DFT results

r²SCAN+D3(BJ) gives a sheet of WMo3SSe7 in Cm (2 layers) a cleavage energy of 0.45 J m-2.